[r²SCAN+rVV10] ScSbTe (space group P4/nmm, #129): cell volume per atom = 25.2 A^3/atom
[DFT (r2SCAN)] OsTc5N3 (space group R3m), (0001) surface: γ_surf = 1.74 J m-2
[DFT (r2SCAN)] LiZnTiVN4 (space group Pc, #7): heat of formation = -1.04 eV per atom
[r²SCAN's bands fitted to HSE06's (with spin-orbit coupling)] Cu2Ga2Se3S (space group C2, #5): HSE06+SOC band gap of the bands used = 1.52 eV
[DFT (r2SCAN)] Mn2Ni8Ga3Al2Si (space group P4mm, #99): net spin moment = 0.55 μ_B/atom
[r²SCAN+rVV10] AgAl(AsO4)F(100) surface (space group Pnna, #52): γ_surf = 0.97 J m-2
[hybrid DFT (HSE06)] La3AgIn2Se8 (space group Cmc21): calculated direct band gap = 1.78 eV
[r²SCAN+rVV10] Li4ZnP2 (space group I212121): net spin moment = 0.00 μ_B/atom
[DFT (r2SCAN)] scandium zirconium telluride Sc6ZrTe9 (space group P-31m, #162): bulk modulus K = 50 GPa
[DFT (r2SCAN)] Ag3Zn4Ga (space group P-6m2): current spin polarization P (majority minus minority) = 0.00 %, ħω_p (minimum over directions) = 7.27 eV, ωp (maximum over directions) = 7.92 eV, resistivity scaling figure of merit ρ0 × λ = 11.2 10⁻¹⁶ Ω m², best-axis ρλ product = 10.4 10⁻¹⁶ Ω m², resistivity scaling figure of merit ρ0 × λ (worst axis) = 11.7 10⁻¹⁶ Ω m²
[DFT (r2SCAN)] calcium telluride CaTe (space group P63/mmc, #194): heat of formation = -1.78 eV per atom [experimental value: CaTe (NaCl type, Fm-3m): formation enthalpy = -65 kcal/mol (298 K)]
[DFT (r2SCAN)] Na2LiC16Te (space group R-3m, #166): volumetric mass density = 2.44 g/cm^3, formation energy with respect to competing phases = 27 meV per atom, atomisation energy per atom = 6.54 eV per atom, DOS at EF = 0.10 per eV per atom
[phonons alone in r²SCAN, at 300 K] ScHfZnGa3Al10 (space group P4mm, #99): electron mean free path λ at room temperature (r2SCAN) = 7.4 nm
[a learned potential, on a structure that the potential relaxed and DFT didn't] Zr7TiN8 (space group Fm-3m): MLIP-relaxed volume (no DFT relaxation) = 11.57 A^3/atom, MLIP formation energy (MLIP-relaxed structure, no DFT relaxation) = -1.873 eV per atom, MLIP energy above competing phases (MLIP-relaxed structure, no DFT relaxation) = 24 meV per atom
[DFT (r2SCAN)] Ba6Sn2NH(210) surface (space group Fm-3m, #225): γ_surf = 0.56 J m-2
[r²SCAN+rVV10] rocksalt MgS: calculated direct band gap = 4.67 eV